Calculated properties

PBEsol run on vacancy-compensated Sc-doped Hf0.5Zr0.5O2 in the antipolar Pbca structure, 6.25% Sc on cation sites, 1.56% V_O on O sites, lattice-matched to the polar phase's (111) plane under +1% biaxial strain, own minimum-energy orientation, cation disorder from a single Hf15Zr15Sc2O63 SQS (remark: not checked against measurements) finished: short lattice constant of the pseudocubic cell = 5.033 Å, intermediate pseudocubic lattice parameter = 5.096 Å, longest cell edge in the pseudocubic setting = 5.243 Å